First-principles data

CuSbTe2 (R3m) | LDA | atomic volume 30.3 A^3/atom
Nb3CoNi4Si4 (Pm) | PET-OMat-S (machine-learned potential) | lowest optical phonon frequency at Γ (imaginary shown as negative) 109.7 cm-1